First-principles data

r²SCAN+rVV10 predicts that a surface Al atom (bonded to 3 N; 1.9 Å below the adsorbate-free surface's top heavy atom) beside intact adsorbed InMe3 on (0001)-oriented AlN with three-quarters of a monolayer of fluorine atoms, referenced to the topmost aluminum layer (surface coverage 1.00 nm⁻²) (remark: the slab has an unscreened polarization field; partly dissociated, with a bond stretched by over 18%; at best metastable, as a reacted form is lower; a bond of the surface opens) has an Al–N bond length of 1.86 Å.